Simulation summary

crystal; symmetry; system; functional; result
orthorhombic Ba₄SeTe₃; Pmmm; -; r²SCAN; longest Ba–neighbour distance in the first coordination sphere 3.570 Å
RbBa2TaO5; Immm; -1.6% biaxial strain in the (010) plane; r²SCAN; "longest Ba–neighbour distance in the first coordination sphere 2.733 Å; strain along the (010) plane normal 1.282 %"